| compound | symmetry | case | measured | theory | remark | calculated band gap E_g [eV] |
|---|---|---|---|---|---|---|
| yttrium scandium gallium nitride (YSc2GaN4) | Cmmm, no. 65 | -2.4% biaxial strain in the (001) plane, other dimensions held | - | HSE06 | - | 1.4 |
| ordered W0.5Mo0.5Pt2 | P4/mmm, no. 123 | - | - | optB88-vdW | - | 0.0 |
| Y-Zr-Zn compound Y2ZrZn | P4mm, no. 99 | on the lattice of Sc2ZrZn | - | LDA | - | 0.0 |
| HfNb2Si2C5 | R3m, no. 160 | - | - | optB88-vdW | - | 0.0 |
| RbClF | I4/mmm, no. 139 | - | - | mBJ | - | 4.4 |
| cadmium mercury zinc selenide (CdHg3Zn2Se6) | P3m1, no. 156 | on the lattice of CdHg3Zn2S6 | - | PBEsol | - | 0.0 |
| lanthanum bismuth oxide (La3BiO6) | R-3, no. 148 | - | - | r²SCAN | - | 3.1 |
| CsN3 | R-3m | - | - | GW (G0W0 from HSE06) | - | 6.7 |
| Mn2CSb | P63/mmc, no. 194 | - | - | HSE06 | - | 0.0 |
| Zr3Pd4Bi4 | I-42m | - | - | evGW@r2SCAN | - | 0.7 |
| ordered ScTe0.5Se1.5 | P1, no. 1 | - | - | HSE06 | - | 0.7 |
| 2H-AlP | - | +1.6% biaxial strain in the (0001) plane, other dimensions held | unstrained AlP (phase not stated): band gap = 2.45 eV (approximate) | r2SCAN50 | - | 4.9 |
| ordered Sr0.75Ca0.25SbN | Cm, no. 8 | - | - | PBEsol | - | 0.0 |
| ordered AlAs0.5Sb0.5 | R3m, no. 160 | +1% uniaxial strain along [11-20] | - | CAM-B3LYP | - | 3.7 |
| Pb3Ge2Si | Imm2 | on the lattice of Sn3Ge2Si | - | r²SCAN | - | 0.0 |
| Mg-Rh-In compound Mg2Rh3In | Cmmm, no. 65 | - | - | LDA | - | 0.0 |
| RbKCaSnO4 | P2/m, no. 10 | +3% biaxial strain in the (001) plane | - | PBEsol+D3 | - | 1.9 |
| hafnium zirconium vanadium nitride (HfZrVN3) | P63mc, no. 186 | - | - | HISS | - | 0.0 |
| Rb2TeSOF4 | Cm, no. 8 | - | - | MN15-L | - | 2.8 |
| CuAu-ordered Ga0.5Al0.5N | - | at 3 GPa | - | HSE06 | - | 4.3 |
| Cr-Ag compound CrAg5 | Cmmm, no. 65 | - | - | PBEsol+SOC | - | 0.0 |
| Rb2Ga2SiGe | P-6m2 | +2% biaxial strain in the (0001) plane | - | PBEsol+SOC | doubtful: the gap is so narrow that the bands may be crossed or inverted | 0.1 |
| InAl2PAs2 | P3m1 | - | - | HSE06 | - | 1.6 |
| ordered AgBS0.5Se1.5 | C2, no. 5 | - | - | LDA | - | 1.4 |
| HgGeS | P3m1, no. 156 | +1.2% biaxial strain in the (0001) plane | - | HSE06 | - | 0.9 |
| sodium copper carbide (NaCuC2) | P4/mmm, no. 123 | -1% biaxial strain in the (110) plane | - | r²SCAN | - | 1.0 |
| lead bismuth titanium oxide (PbBi2TiO6) | R3, no. 146 | - | - | AM05 | - | 2.2 |
| calcium cobalt arsenide (CaCo2As2) | P-3m1, no. 164 | - | - | SCAN | - | 0.0 |
| V-Mo-Pd compound V2MoPd | P4/nmm, no. 129 | - | - | HSE12 | - | 0.0 |
| Fe6SnGe | P4/mmm | on the lattice of Fe6GaGe | - | PBEsol | - | 0.0 |
| Ti4MgC2P | P-6m2 | - | - | HISS | - | 0.0 |
| Al3BN2P2 | P-4m2, no. 115 | at 4 GPa | - | PBEsol | - | 0.2 |